1. orthorhombic AgRa2O3 in Immm: r2SCAN volume per atom 19.6 Å³ per atom
2. orthorhombic RbGe2N3 in Cmc21: r2SCAN volume per atom 13.4 Å³ per atom